PET-OMat-S (machine-learned potential) gives Ba₃Sr₃P₃ICl₂ (space group Cm, No. 8) (-1.2% (001) biaxial strain) (remark: without LO-TO splitting) an ω_max(Γ) of 245 1/cm. PET-OMAD-S+D3(BJ) (machine-learned potential) predicts that YInAl₂N₄ (space group I4̄, No. 82) (+4.5% (001) biaxial strain) (remark: without LO-TO splitting) has an ω_max(Γ) of 680 1/cm. r2SCAN predicts that LuTaO₄ (space group P2/c, No. 13) (uniaxial [010] strain of +2.4%, laterally clamped) (remark: without LO-TO splitting) has an ω_max(Γ) of 818 1/cm. SG4 predicts that luzonite-type In₀.₂₅Ga₀.₇₅As (remark: without LO-TO splitting) has an ω_max(Γ) of 252 1/cm.